- Cu3GeO4 (Cm): r²SCAN distance between the nearest germanium and oxygen atoms 1.75 Å, distance between the nearest copper and oxygen atoms 1.88 Å
- Cr2FeGaN (P4/mmm): r²SCAN distance between the nearest iron and nitrogen atoms 1.90 Å, distance between the nearest chromium and nitrogen atoms 1.99 Å, distance between the nearest chromium and gallium atoms 2.75 Å
- Zr2Au (C2/m): r²SCAN distance between the nearest zirconium and gold atoms 2.91 Å
- UY₂K₃S₆ (#12): r²SCAN+rVV10 distance between the nearest yttrium and sulfur atoms 2.77 Å, distance between the nearest uranium and sulfur atoms 2.83 Å, distance between the nearest potassium and sulfur atoms 3.14 Å
- Li3RhO3 (R-3): r²SCAN distance between the nearest lithium and oxygen atoms 1.87 Å, distance between the nearest rhodium and oxygen atoms 2.07 Å
- Fe₂Ba₂O₅ (#15): r²SCAN+U distance between the nearest iron and oxygen atoms 1.81 Å, distance between the nearest barium and oxygen atoms 2.62 Å
- Ni₂As (#129): r²SCAN distance between the nearest nickel and arsenic atoms 2.29 Å
- Ni₅CrP₆O₂₄ (#146): r²SCAN+U distance between the nearest phosphorus and oxygen atoms 1.50 Å, distance between the nearest chromium and oxygen atoms 1.83 Å, distance between the nearest nickel and oxygen atoms 1.94 Å
- NbMn3 (R-3m): r²SCAN smallest manganese–manganese separation d_min 2.43 Å, distance between the nearest niobium and manganese atoms 2.84 Å
- Ga₂Mg₃Y (#71): r²SCAN smallest gallium–gallium separation d_min 2.47 Å, distance between the nearest magnesium and gallium atoms 2.71 Å, distance between the nearest yttrium and gallium atoms 3.10 Å
- CrMo₄Nb₃ (#123): r²SCAN distance between the nearest molybdenum and chromium atoms 2.67 Å, distance between the nearest niobium and molybdenum atoms 2.76 Å
- Ce₄N₂Te₂S (#12): r²SCAN distance between the nearest cerium and nitrogen atoms 2.22 Å, distance between the nearest cerium and sulfur atoms 2.89 Å, distance between the nearest cerium and tellurium atoms 3.36 Å
- TlOsH2Br8 (C2/m): r²SCAN+rVV10 distance between the nearest hydrogen and bromine atoms 1.46 Å, distance between the nearest osmium and bromine atoms 2.46 Å, distance between the nearest thallium and bromine atoms 3.19 Å
- Ru₃CoHf₄ (#47): r²SCAN distance between the nearest hafnium and cobalt atoms 2.77 Å, distance between the nearest hafnium and ruthenium atoms 2.78 Å
- TbNd₂Na₃Se₆ (#12): r²SCAN+rVV10 distance between the nearest terbium and selenium atoms 2.88 Å, distance between the nearest neodymium and selenium atoms 2.95 Å, distance between the nearest sodium and selenium atoms 3.00 Å
- Y2ScAuN (P4/mmm): r²SCAN distance between the nearest scandium and nitrogen atoms 2.13 Å, distance between the nearest yttrium and nitrogen atoms 2.41 Å, distance between the nearest yttrium and gold atoms 3.22 Å
- BiZnBaF (#129): r²SCAN+rVV10 distance between the nearest barium and fluorine atoms 2.66 Å, distance between the nearest zinc and bismuth atoms 2.81 Å
- Bi₂Pt₇PdAs₂ (#139): r²SCAN distance between the nearest platinum and arsenic atoms 2.42 Å, distance between the nearest palladium and platinum atoms 2.79 Å, distance between the nearest platinum and bismuth atoms 2.80 Å
- Cs₄HF₃ (#221): r²SCAN+rVV10 distance between the nearest cesium and fluorine atoms 3.00 Å, distance between the nearest cesium and hydrogen atoms 3.00 Å
- In₇Mg₂ (#162): r²SCAN distance between the nearest magnesium and indium atoms 3.12 Å, smallest indium–indium separation d_min 3.13 Å
- ZrCu₂TeSe₂ (#12): r²SCAN distance between the nearest copper and selenium atoms 2.44 Å, distance between the nearest zirconium and selenium atoms 2.55 Å, distance between the nearest copper and tellurium atoms 2.57 Å
- MgSc₃O (#63): r²SCAN distance between the nearest scandium and oxygen atoms 2.24 Å, distance between the nearest scandium and magnesium atoms 3.01 Å
- K2LiFeCl6 (Fm-3m): r²SCAN+U distance between the nearest iron and chlorine atoms 2.39 Å, distance between the nearest lithium and chlorine atoms 2.53 Å, distance between the nearest potassium and chlorine atoms 3.48 Å
- ZnRh₄Hf₅ (#123): r²SCAN distance between the nearest hafnium and rhodium atoms 2.81 Å, distance between the nearest hafnium and zinc atoms 2.85 Å